DFT results

Cu-doped Σ3 (111)[11̄0] coherent twin grain boundary of fcc Rh, solute concentration per unit boundary area: 1.33 nm⁻²
functional: DFT-r2SCAN
remark: this method missed its lab check
solute segregation energy from its most stable site in bulk Rh to the most favourable segregation site (negative for exothermic segregation): -0.11 eV